DFT results

## O6 Rh1 Sr2 Ti1 (C2/m)
r²SCAN results
enthalpy of formation: -2.66 eV atom⁻¹